Task: estimate the DFT (r2SCAN) result for Fe2Co4Zn2C in I4/mmm.
Answer: permittivity at 633 nm (ε1) -2.7 and permittivity at 633 nm (ε2) 20

Q: What does DFT (r2SCAN) give for YGaSn in P3m1?
A: The permittivity at 633 nm (ε1) is 5.4 and the permittivity at 633 nm (ε2) is 21.

Q: What does DFT (r2SCAN) give for TiRuO4 in Cmmm?
A: The permittivity at 633 nm (ε1) is 1.4 and the permittivity at 633 nm (ε2) is 5.8.

Q: What does r²SCAN+rVV10 give for BaSr2MgO in P4/mmm?
A: The permittivity at 633 nm (ε1) is -0.42 and the permittivity at 633 nm (ε2) is 6.7.

Q: What does DFT (r2SCAN) give for ScZrAl2 in Pmma?
A: The permittivity at 633 nm (ε1) is -0.44 and the permittivity at 633 nm (ε2) is 22.

Task: estimate the DFT (r2SCAN) result for Y2CoGe4 in Amm2.
Answer: permittivity at 633 nm (ε1) 8.8 and permittivity at 633 nm (ε2) 19

Q: What does DFT (r2SCAN) give for Ti3ZnCN in P-3m1?
A: The permittivity at 633 nm (ε1) is 2.3 and the permittivity at 633 nm (ε2) is 19.

Task: estimate the DFT (r2SCAN) result for Co8PdS8 in Fm-3m.
Answer: permittivity at 633 nm (ε1) 0.42 and permittivity at 633 nm (ε2) 22

Task: estimate the DFT (r2SCAN) result for BaMg11 in I41/amd.
Answer: permittivity at 633 nm (ε1) -24 and permittivity at 633 nm (ε2) 17

Task: estimate the DFT (r2SCAN) result for HfTi5Ru6 in Immm.
Answer: permittivity at 633 nm (ε1) 23 and permittivity at 633 nm (ε2) 37

Task: estimate the DFT (r2SCAN) result for Fe3Si in Pm-3m.
Answer: permittivity at 633 nm (ε1) -5.7 and permittivity at 633 nm (ε2) 32

Task: estimate the DFT (r2SCAN) result for Cu2TiGa in Fm-3m.
Answer: permittivity at 633 nm (ε1) 2.5 and permittivity at 633 nm (ε2) 12